Calculated properties

[HSE06 hybrid DFT] CdAlSiN3 (space group P21), -1.5% biaxial strain in the (100) plane (remark: without LO-TO splitting): highest zone-center phonon frequency = 936 cm-1
[HSE06 hybrid DFT] rhombohedral Cu5Sn (space group No. 155) (remark: without LO-TO splitting): highest zone-center phonon frequency = 218 cm-1
[r2SCAN+D3(BJ)] TaMo2S5Se (space group P3m1) (remark: without LO-TO splitting): highest zone-center phonon frequency = 458 cm-1
[EAM (force field)] cubic NiPt (space group No. 221) (remark: without LO-TO splitting): highest zone-center phonon frequency = 219 cm-1
[r2SCAN meta-GGA] monoclinic Rb2SnF2Cl4 (space group No. 12), fixed Rb2GeF2Cl4 cell (remark: without LO-TO splitting): highest zone-center phonon frequency = 537 cm-1
[r2SCAN meta-GGA] NaScGeO4 (space group I-4) (remark: without LO-TO splitting): highest zone-center phonon frequency = 832 cm-1
[DFT (PBEsol)] tetragonal MnGa2 (space group No. 123) (remark: without LO-TO splitting): highest zone-center phonon frequency = 315 cm-1
[HSE06 hybrid DFT] orthorhombic ScNi5 (space group No. 65) (remark: doubtful; without LO-TO splitting): highest zone-center phonon frequency = 270 cm-1
[DFT (PBEsol)] cubic Ti7Ge (space group No. 200) (remark: without LO-TO splitting): highest zone-center phonon frequency = 297 cm-1
[PET-OMAD-S (machine-learned potential)] CaIr2SiSn (space group I4mm) (remark: without LO-TO splitting): highest zone-center phonon frequency = 380 cm-1
[PET-OMat-S (machine-learned potential)] rhombohedral CsRhSe2 (space group No. 166) (remark: without LO-TO splitting): highest zone-center phonon frequency = 224 cm-1
[PET-OMat-S (machine-learned potential)] tetragonal Zn3Al (space group No. 139) (remark: without LO-TO splitting): highest zone-center phonon frequency = 215 cm-1
[DFT (PBEsol)] tetragonal HfAgCu (space group No. 107) (remark: without LO-TO splitting): highest zone-center phonon frequency = 181 cm-1
[EAM (force field)] AgCu5 (space group Pmmm) (remark: without LO-TO splitting): highest zone-center phonon frequency = 253 cm-1
[HSE06 hybrid DFT] trigonal CoZn2 (space group No. 164) (remark: without LO-TO splitting): highest zone-center phonon frequency = 217 cm-1
[PET-OMat-S (machine-learned potential)] tetragonal BaZn2Sb (space group No. 99) (remark: without LO-TO splitting): highest zone-center phonon frequency = 137 cm-1
[HISS+SOC] TaPd2Al (space group P4/mmm), -1% biaxial strain in the (001) plane (remark: without LO-TO splitting): highest zone-center phonon frequency = 299 cm-1
[DFT (PBEsol)] trigonal MgLaPd2Ge2 (space group No. 164) (remark: without LO-TO splitting): highest zone-center phonon frequency = 273 cm-1
[DFT (PBEsol)] Cs2Cd2SnTe4 (space group C2/m), -3% uniaxial strain along [100] (remark: without LO-TO splitting): highest zone-center phonon frequency = 160 cm-1
[DFT (PBEsol)] Li4AuCl3 (space group Pm-3m) (remark: without LO-TO splitting): highest zone-center phonon frequency = 342 cm-1
[DFT (PBEsol)] tetragonal MgInBr2Cl (space group No. 123), [110] axis strained uniaxially by +3% (remark: without LO-TO splitting): highest zone-center phonon frequency = 352 cm-1
[HSE06 hybrid DFT] ZnAl4Sb4S (space group R3m), +2.25% shear strain between [0001] and [1-100] (remark: without LO-TO splitting): highest zone-center phonon frequency = 441 cm-1
[r2SCAN meta-GGA] trigonal RbLiGeF6 (space group No. 149), under +2.4% shear between [0001] and [1-100] (remark: without LO-TO splitting): highest zone-center phonon frequency = 613 cm-1
[DFT-LDA] tetragonal Cs3Ag2Br (space group No. 123) (remark: without LO-TO splitting): highest zone-center phonon frequency = 91 cm-1